DFT results

gas-phase reaction MoO(OiPr)4 → MoO(OH)(OiPr)3 + propene | ωB97M-V//PBE0-D3(BJ) (remark: not checked against measurements) | reaction enthalpy at 298 K 74.3 kJ/mol | Gibbs energy of reaction at 298 K and 1 bar 17 kJ/mol | Gibbs energy of reaction at 500 K and 1 bar -25 kJ/mol | Gibbs energy of reaction at 700 K and 1 bar -66 kJ/mol
bimolecular gas-phase exchange MoO2I2 + SiH(CH3)3 → MoH(O)2I + SiI(CH3)3 | ωB97M-V//ωB97X-D3(BJ) (remark: not checked against measurements) | reaction enthalpy at 298 K 23.7 kJ/mol | Gibbs energy of reaction at 100 °C and 1 bar 19.8 kJ/mol | Gibbs energy of reaction at 200 °C and 1 bar 18.4 kJ/mol | Gibbs energy of reaction at 300 °C and 1 bar 16.9 kJ/mol | Gibbs energy of reaction at 400 °C and 1 bar 15.3 kJ/mol
gas-phase reaction Bi(NMe2)3 + NH3 → Bi(NH2)(NMe2)2 + HNMe2 | CCSD(T)//PBE0-D3(BJ) (remark: not checked against measurements) | reaction enthalpy at 298 K 5.8 kJ/mol
gas-phase reaction V(OiPr)4 → VH(OiPr)3 + Me2CO | PBE0-D3(BJ) (remark: not checked against measurements) | reaction enthalpy at 298 K 191.4 kJ/mol | reaction entropy at 298 K and 1 bar 203 J/(mol K)